Simulation summary

| formula | space group | case | method | energy relative to the unstrained structure [meV atom⁻¹] | uniaxial tensile stress (negative in compression) [GPa] |
|---|---|---|---|---|---|
| TiZnAl | P6_3/mmc | +2% strain along the [1-100] axis, no transverse cell relaxation | MACE-MPA-0 (machine-learned potential) | 4.413 | 4.405 |
| AlSiO3 | P-31m | +1% uniaxial strain parallel to [1-100] | SevenNet-l3i5+D3(BJ) (machine-learned potential) | 0.982 | 2.834 |